Simulation summary

Formula  System  Method  Remark  Specific resistance added to the clean boundary's [fΩ m²]  Specific resistance [fΩ m²]  Mean electron reflection probability [%]  Landauer conductance per area [×10¹⁵ S/m²]
Ti-decorated Σ9 (114)[11̄0] symmetric tilt grain boundary in bcc W  substitutional at W site, 1.17 solute atoms/nm²  r²SCAN + Landauer transport  this method missed its lab check on pure metals' clean boundaries; may not be converged  0  1.32  53.5  0.4039